At the r2SCAN+D4 level, trigonal germanium diiodide (P-3m1, #164) shows a density of 4.97 g/cc and an energy relative to competing phases of -26 meV/atom.
According to r2SCAN, monoclinic Nd3CuO6 (P2/m, #10) has a formation energy per atom of -2.9 eV atom⁻¹.
According to r2SCAN, the (001) surface of SrCuScS3 (Cmcm) has a surface formation energy of 0.7 J/m².
At the r2SCAN level, a dilute O solute in Sc5Ta2N5 (I4/mmm) shows an enthalpy of solution of O substituting for N of -6.87 eV, a solution energy of O on the N site at saturation of 0.14 eV and a misfit volume of substitutional oxygen on the nitrogen sublattice of -1.8 Å^3.
At the r2SCAN level, the (001) surface of TaGaSn (P4/nmm) shows a work function of 4.2 eV.
According to r2SCAN, rhombohedral calcium chromate(V) (R-3c, #167) has a B_0 of 92 GPa.
At the r2SCAN+rVV10 level, monoclinic ordered Hf0.5Zr0.5Se2 (P2/m, #10) shows a density of 6.38 g/cc, an energy relative to competing phases of 1 meV/atom and a cohesive energy per atom of 5.47 eV atom⁻¹.
At the r2SCAN+rVV10 level, a (001) slab of monoclinic Ba4TiBi4 (C2/c, #15) shows a surface formation energy of 0.6 J/m².
At the PBE0 level, monoclinic Sr16CuHf7O32 (P2/m, #10) shows a calculated bandgap energy of 1.7 eV.
At the r2SCAN level, tetragonal Na2Ba5In8Se5 (I4/mmm, #139) shows a mean atomic volume of 32 Å^3/atom.
At the r2SCAN level, tetragonal FeRuIrGe (P4/nmm, #129) shows a shear modulus G of 73 GPa and a Young's modulus E of 198 GPa.
At the r2SCAN+rVV10 level, orthorhombic RbYGeO4 (Pnma, #62) shows a density of 4.09 g/cc, an energy relative to competing phases of 77 meV/atom and a cohesive energy per atom of 5.53 eV atom⁻¹.
At the r2SCAN+U level, monoclinic K3Li6BaMn2O8 (C2/c, #15) shows a formation energy per atom of -2.0 eV atom⁻¹.
At the r2SCAN level, orthorhombic Ga2Ti2Sn2O9 (Pbam, #55) shows a B_0 of 109 GPa.
At the HSE06 level, monoclinic NaAgGeSeS2 (Cc, #9) shows a calculated bandgap energy of 2.3 eV.
At the r2SCAN level, Ti2SnO6 (C2/c) shows a shear modulus G of 90 GPa and a Young's modulus E of 236 GPa.
According to r2SCAN, orthorhombic Zr4BC (Imma, #74) has a formation energy per atom of -0.6 eV atom⁻¹.
According to r2SCAN, the (01-12) surface of Mn2CoAs3 (R-3m) has a surface formation energy of 0.9 J/m².
At the r2SCAN level, trigonal BaTh5P6 (P-3m1, #164) shows a formation energy per atom of -1.7 eV atom⁻¹.
According to r2SCAN, a (101) slab of tetragonal Cs2CuSbSe4 (I-4, #82) has a surface formation energy of 0.2 J/m².
According to r2SCAN+rVV10, orthorhombic AgNbMoS4 (Cmcm, #63) has a density of 5.27 g/cc, an energy relative to competing phases of 17 meV/atom and a cohesive energy per atom of 4.99 eV atom⁻¹.
At the r2SCAN level, a (01-11) slab of trigonal Co2Al2Ge (P-3m1, #164) (slab: large) shows a meta-GGA (r2SCAN) adsorption energy for *Cl of -1.66 eV, an OH adsorption energy (r2SCAN) of -1.27 eV and a ΔE(Cl*) − ΔE(OH*) computed with r2SCAN of -0.39 eV.
At the HSE06 level, NaTlF4 (P4/mmm) shows a calculated bandgap energy of 4.0 eV.
At the r2SCAN+D4 level, Ta3MoS6 (P6322) shows a formation energy per atom of -1.2 eV atom⁻¹.